{"compound": "Mn3Ru3AsP2", "space_group": "P-6, #174", "system": "on the lattice of Mn3Ni3AsP2", "method": "GGA-PBEsol", "density of states within about 0.2 eV of the Fermi level [states/eV per atom]": 0.923, "spin polarisation near the Fermi level [%]": 10.53, "largest spin moment on one atom [μB]": 2.390}
{"compound": "InGaAs2", "space_group": "P3m1, #156", "method": "MACE-MPA-0+D3(BJ) (machine-learned potential)", "remark": "without LO-TO splitting", "top optical phonon [cm-1]": 247}